DFT results

tetragonal silicon disulfide (I-42d, no. 122) (under biaxial strain of +1.6% in the (001) plane, other dimensions fixed) was studied in evGW0@r2SCAN, where its computed bandgap energy equals 4.99 eV.